Calculated properties

HSE06 run on CdB2GeO6 (R-3) finished: lowest optical phonon at the zone centre (negative if imaginary) = 136.9 cm⁻¹
HSE06 run on AlLaTe2 (Pm), uniaxially strained by -3.6% along [001] finished: lowest optical phonon at the zone centre (negative if imaginary) = 75.76 cm⁻¹
PET-MAD-S 1.6 (machine-learned potential) run on ordered In2As0.5P0.5Bi (I-4) finished: lowest optical phonon at the zone centre (negative if imaginary) = 37.34 cm⁻¹
PET-MAD-S 1.6 (machine-learned potential) run on ordered LuIn1.5Ga1.5N4 (P3m1) finished: lowest optical phonon at the zone centre (negative if imaginary) = 31.51 cm⁻¹
PBEsol+D3(BJ) run on bcc sulfur hexafluoride (Im-3m) finished: lowest optical phonon at the zone centre (negative if imaginary) = -110.5 cm⁻¹
PBEsol run on AlHg2 (Cmmm) finished: lowest optical phonon at the zone centre (negative if imaginary) = -51.78 cm⁻¹
PET-OMAD-S (machine-learned potential) run on InAl2P3 (P6322), -2.4% isotropic strain within the (10-10) plane finished: lowest optical phonon at the zone centre (negative if imaginary) = 60.32 cm⁻¹
PBEsol run on ordered BaScAgSe0.5S2.5 (Cm) finished: lowest optical phonon at the zone centre (negative if imaginary) = 14.06 cm⁻¹
PET-MAD-S 1.6 (machine-learned potential) run on ordered ZnS0.2Te0.8 (R3m), +3.38% [11-20]/[0001] shear strain finished: lowest optical phonon at the zone centre (negative if imaginary) = 31.51 cm⁻¹
PBEsol run on Ga2InMn2 (Cmmm) (remark: not the ground state) finished: lowest optical phonon at the zone centre (negative if imaginary) = 45.83 cm⁻¹
HISS run on L12 TaIr3 (Pm-3m) finished: lowest optical phonon at the zone centre (negative if imaginary) = 133.6 cm⁻¹
PBEsol run on BaHBrCl (Pm), +0.5% isotropic strain within the (001) plane finished: lowest optical phonon at the zone centre (negative if imaginary) = 45.13 cm⁻¹, mean electronic relative permittivity = 3.314, long-wavelength refractive index (mean over directions) = 1.820